Computed values

When Si substituting for Ru at the Σ9 (221)[1-10] symmetric tilt grain boundary in CsCl-type RuAl (substituting for Ru 1.6 Å from the boundary plane, one solute atom per 0.80 nm²) is calculated with r²SCAN (remark: not checked against measurements; the solute relaxes over 1 Å off that site), the solute segregation energy, referenced to a substitutional site in bulk RuAl (negative values favour segregation) is -0.99 eV.
When the metathesis reaction Si(CH2CH3)(CH3)3 + Zn(C2H5)2 → Si(CH2CH3)2(CH3)2 + Zn(C2H5)(CH3) in the gas phase is calculated with ωB97X-D3(BJ), the entropy change of the reaction at 298 K and 1 bar is -1.3 J/(mol K) and the ΔZPE_rxn is -0.4 kJ mol⁻¹.
When CH3CH(CH3)N(ads) on Ni2Al3(10-11) with Al termination is calculated with rev-vdW-DF2, the shortest N-Al distance (adsorbate N, surface Al) is 1.96 angstrom, the intra-adsorbate C–C bond length is 1.53 angstrom and the C–N bond length in the adsorbate is 1.49 angstrom.
We ran HSE06 ΔSCF on r2SCAN geometries on an O atom (neighbours Ga at 1.84 Å (which has 4 O), In at 2.18 Å (6 O), In at 2.26 Å (5 O); 2.58 Å from the defect) at interstitial H (charge -1; as H on metal; nearest metals Ga at 1.6 Å, In at 2.5 Å, In at 2.8 Å, In at 3.0 Å and Ga at 3.2 Å) in amorphous InGaO_x (In/Ga = 2/1) (remark: not checked against measurements; a learned potential made the glass; usually not the lowest form at this charge; without the cell's charged background, about 0.2 eV higher per unit of positive charge) and found that its O 1s binding energy relative to the average for oxygen in the defect-free film is 0.08 eV.
We ran ωB97M-V//r2SCAN+rVV10 on WCl5 on unpassivated InP(110) (molecular adsorption, coverage 0.68 nm⁻²) (remark: the same calculation in r2SCAN+rVV10 missed its lab check) and found that its adsorption energy E_ads (negative = exothermic) is -2.07 eV.
When a hafnium–hydrogen defect pair (Hf_{Y}–H_{i}) in cubic Y2O3 (charge -1, spin 1/2, on the Y site with 6 O at a mean 2.28 Å, about C1 symmetry, nucleus: Y with 6 O at 2.24 to 2.39 Å, 3.81 Å from the atom with the most spin) is calculated with PBEsol on HSE06 geometries (remark: hardly checked against measurements for such a metal; the orbital term is left out, and may be large; the isotropic part lacks core polarization), the isotropic part of the ⁸⁹Y hyperfine tensor is -23.5 MHz and the axial component b of the ⁸⁹Y hyperfine tensor (where A∥ = a + 2b) is -2.42 MHz.
We ran r2SCAN+rVV10 on the reaction F* + H* → HF(g) (recombinative desorption) at two top atoms that face each other across a trough (Ge-F and Sn-H) on H/Ge(110) surface, H-covered everywhere but the reaction site (1.36 nm² slab cell) and found that its zero-point energy correction to the activation energy is -0.06 eV and its change in the reaction energy on including ZPE, with the products fully separated is 0.01 eV.
When the etch step (*Si)(*SiH)2SiI + HI(g) → (*Si)(*SiH)SiI2 + *SiH2 (HI breaking the Si-Si chain bond) on Si(110) with a monolayer of H (one on each outermost Si atom) (periodic slab with a lateral area of 1.25 nm²) is calculated with HSE06-D3(BJ)//r2SCAN+rVV10 (remark: r2SCAN+rVV10 missed its lab check on barriers; no saddle was found), the ΔE‡ relative to the adsorbed reactants is 1.93 eV.